First-principles data

compound  space group  system  functional  remark  result
cubic Ni3Si  Pm-3m  Ar bound to the Ni vacancy  DFT (r2SCAN)  not checked against measurements; the lowest interstitial has a host atom off its site, which may take a high barrier to reach; in the undisturbed crystal it would dissolve less, bind to vacancies more strongly and perhaps move faster; the small cell strains the interstitial, raising its energy  log10 of the vacancies per host atom needed to trap half of the Ar (100 °C) -62.5; log10 of the vacancies per host atom needed to trap half of the Ar (400 °C) -34.4; log10 of the vacancies per host atom needed to trap half of the Ar (800 °C) -21.3
gaseous CrO2(OiPr)2  -  name: diisopropoxodioxochromium  PBE0-D3(BJ)//ωB97X-D3(BJ)  not checked against measurements; the double hybrid and the other functionals disagree  vertical ionization energy 9.86 eV; vertical electron affinity 1.78 eV; adiabatic electron affinity 2.62 eV; anion vertical detachment energy 3.41 eV
second TS of Si-N bond scission by HF in aqueous solution (Si(OH)3-NH2 cluster model of silicon nitride)  -  6 further explicit waters, etchant at 1 mol/L, associative path; at this point: Si-N breaks and H transfer  B3LYP-D4/C-PCM  -  Si-N distance (bond to the leaving group) 2.530 Å; magnitude of the imaginary frequency 44 cm-1
decomposition of surface-bound N2O to surface-bound N2 and O on Mo(110) with 8.9 coadsorbed Cl atoms per nm²  -  1.12 nm² cell  optB88-vdW//rev-vdW-DF2  the same calculation in rev-vdW-DF2 missed its lab check on clean surfaces' barriers; the barrier may be far too high, as the path may not begin at the reactant's lowest pose; the layer rearranges into a higher form than its reference, and a lower one may exist  energy of the transition state relative to the gas-phase reactant -0.54 eV
first intermediate in the aqueous cleavage of the B-O bond of BF2-OSi(OH)3 (a cluster model of borosilicate glass) by HF with HCl  -  3 further explicit waters, etchant at 1 mol/L, its parts already together, associative path; at this point: adduct  ωB97M-V/SMD//B3LYP-D4  -  B-O Wiberg bond order (bond to the leaving group) 0.73; intrinsic atomic orbital charge on the central B 1.07 e; intrinsic atomic orbital charge on the leaving O -0.90 e
an extra Ru atom in amorphous Y2O3  -  charge +1, Fermi level at mid-gap, mean over cells' lowest sites  HSE06 on r2SCAN geometries  not checked against measurements; a learned potential made the glass; the glass settled further in some cells  solution energy (against a free Ru atom) -3.15 eV
amorphous In-Ga-O with In:Ga = 3:1  -  O atom (of those within 4 Å) whose 1s level changes most at an O vacancy (charge 0)  r2SCAN with half a core hole  such values missed their lab check; a learned potential made the glass; some sites may ionize in a larger cell; some sites aren't minima in HSE06; some sites include a lasting rearrangement of the glass  onset of the O K-edge absorption (where the cross-section reaches 0.25 Mb, with 1 eV broadening, calibrated to ZnO's measured peak, mean over the 3 sites where it's bonded to 3 In and 1 Ga) 531.45 eV; onset of the O K-edge absorption (where the cross-section reaches 0.25 Mb, with 1 eV broadening, calibrated to ZnO's measured peak, mean over the 5 sites where it's bonded to 4 In) 530.89 eV; onset of the O K-edge absorption (where the cross-section reaches 0.25 Mb, with 1 eV broadening, calibrated to ZnO's measured peak, mean over the 3 sites where it's bonded to 1 In and 2 Ga) 531.71 eV; centroid of the O K-edge absorption (over 528 to 548 eV, with 1 eV broadening, calibrated to ZnO's measured peak, mean over 28 sites) 538.41 eV; centroid of the O K-edge absorption (over 528 to 548 eV, with 1 eV broadening, calibrated to ZnO's measured peak, lowest of 28 sites) 537.65 eV
monoclinic ZrO2  P2_1/c  Hf_Zr–C_O, charge +1, spin 1/2, on the O site with 3 Zr at a mean 2.09 Å, about C1 symmetry, nucleus: O with 1 C at 1.44 Å and 3 Zr at 2.23 to 2.24 Å, 1.44 Å from the atom with the most spin  r2SCAN on HSE06 geometries  -  quadrupole coupling eQVzz/h of ¹⁷O -7.17 MHz; net spin on the atom (in its Voronoi cell) 0.077 electrons
zinc blende ZnO co-doped with 16.7% Na and 16.7% B on the cation sites  -  stress-free, one quasi-random Zn32Na8B8O48 cell  r2SCAN+rVV10  -  mean Bader charge of Zn 1.28 e; mean Bader charge of B 2.41 e; mean Bader charge of Na 0.86 e; mean Bader charge of O -1.40 e
amorphous In-Zn-O with In:Zn = 1:5  -  Zn atom (bonded to 4 O; 3.78 Å from the defect) at interstitial H (charge +1; as a hydroxyl; nearest metals Zn at 2.2 Å, Zn at 2.3 Å, Zn at 2.5 Å, Zn at 2.8 Å and Zn at 2.9 Å)  LAK on r2SCAN geometries  such values missed their lab check; a learned potential made the glass  quadrupole coupling C_Q of ⁶⁷Zn 18.6 MHz
CoCl2 adsorbate on the CoSi(100) slab with mixed Co–Si termination and a pre-existing adlayer of 6.8 CH3 units per nm²  -  1.17 nm² cell  rev-vdW-DF2  the layer rearranges into a higher form than its reference, and a lower one may exist  shortest bond from adsorbate Co to surface Si 2.20 Å; shortest bond from adsorbate Co to surface Co 2.44 Å; shortest bond from adsorbate Cl to surface Co 2.28 Å; longest Co-Cl bond length within the adsorbate 2.22 Å
ferroelectric o-phase (Pca21) Hf0.5Zr0.5O2 (001) layer between two grounded O-terminated RuO2 (100) contacts  -  8 cation planes thick, ordered alloy, rutile RuO2 strained to fit the film, abrupt single-domain model, polarization counted from cubic fluorite, with 1/2 O removed and 1/2 N added for each outermost cation at its top interface  LDA on r2SCAN+rVV10 geometries  not checked against measurements; an electrode reconstructed; sensitive to spin; such voltages were far off in lab checks, mostly with the wrong sign  built-in voltage (top electron barrier minus bottom, at zero displacement field) -0.67 V